Calculated properties

Crystal & Space group & System & Method & Result \\
\hline
Mn1 Pt7 & I4/mmm, #139 & - & PBEsol & N(E) within ~0.2 eV of E$_F$ 1.136 states/eV per atom; near-E$_F$ spin polarization 23.00 %; largest atomic spin magnetic moment 3.640 μB \\
Al1 Mo1 O2 & R-3m, #166 & under 4 GPa pressure & mBEEF & N(E) within ~0.2 eV of E$_F$ 0.248 states/eV per atom; mean Fermi velocity ⟨v$_F$⟩ 6.823 10⁵ m/s \\
B4 Nb3 & Immm, #71 & - & PBEsol & N(E) within ~0.2 eV of E$_F$ 0.287 states/eV per atom \\
γ′-Pt$_3$Al & - & -1.6% (110) biaxial strain & HSE06 & N(E) within ~0.2 eV of E$_F$ 0.475 states/eV per atom; mean Fermi velocity ⟨v$_F$⟩ 5.443 10⁵ m/s; strain energy 9.682 meV atom⁻¹; mean in-plane stress σ$_∥$ (positive = tensile) -6.876 GPa \\
TaS2 & R-3m & - & LDA & N(E) within ~0.2 eV of E$_F$ 0.534 states/eV per atom \\
Al1 Co1 V1 & I4mm, #107 & lattice parameters set to CoFeAl values & LDA (VWN) & N(E) within ~0.2 eV of E$_F$ 0.917 states/eV per atom; mean Fermi velocity ⟨v$_F$⟩ 2.540 10⁵ m/s \\
In2 Ti5 & C2/m, #12 & uniaxially strained by -3% along [001], zero transverse strain & r2SCAN & N(E) within ~0.2 eV of E$_F$ 0.872 states/eV per atom; strain energy 10.53 meV atom⁻¹; uniaxial stress σ (positive in tension) -5.746 GPa \\
As1 La4 P1 Te2 & Pmm2, #25 & -3% (001) biaxial strain & optB86b-vdW & N(E) within ~0.2 eV of E$_F$ 0.351 states/eV per atom \\
Bi1 In1 S2 & R-3m, #166 & +0.8% (0001) biaxial strain & WC & N(E) within ~0.2 eV of E$_F$ 0.145 states/eV per atom; strain energy 1.168 meV atom⁻¹; mean in-plane stress σ$_∥$ (positive = tensile) 0.890 GPa \\
Co1 La1 Si1 & P4/nmm, #129 & - & r2SCAN & N(E) within ~0.2 eV of E$_F$ 0.449 states/eV per atom; near-E$_F$ spin polarization 28.36 %; largest atomic spin magnetic moment 0.532 μB \\
HfTi2C4 & Immm & - & PBEsol & N(E) within ~0.2 eV of E$_F$ 0.286 states/eV per atom; modulus of rigidity (Hill average) 134.4 GPa; Young's modulus (Voigt–Reuss–Hill average) 345.1 GPa; ν (Hill average) 0.284; longitudinal acoustic velocity (polycrystalline average) 7.347 km s⁻¹; transverse acoustic velocity v$_T$ in polycrystalline form 4.037 km s⁻¹ \\
F6 Nb1 Sr1 & Fm-3m, #225 & - & MS2 & N(E) within ~0.2 eV of E$_F$ 1.817 states/eV per atom \\
Fe1 Mg1 O6 Sn2 & R3, #146 & - & PBEsol & N(E) within ~0.2 eV of E$_F$ 0.496 states/eV per atom; near-E$_F$ spin polarization -96.13 %; largest atomic spin magnetic moment 3.498 μB \\
Co2AgCu2 & I4mm & - & LDA & N(E) within ~0.2 eV of E$_F$ 0.664 states/eV per atom; near-E$_F$ spin polarization -43.30 %; largest atomic spin magnetic moment 1.506 μB \\
Cr1 Ti2 & I4/mmm, #139 & +1.5% (001) biaxial strain & SCAN & N(E) within ~0.2 eV of E$_F$ 1.579 states/eV per atom; mean Fermi velocity ⟨v$_F$⟩ 2.522 10⁵ m/s; strain energy 5.155 meV atom⁻¹; mean in-plane stress σ$_∥$ (positive = tensile) 3.612 GPa \\
Al1 Ca1 Cu2 & P6$_3$/mmc, #194 & - & LDA & N(E) within ~0.2 eV of E$_F$ 0.451 states/eV per atom \\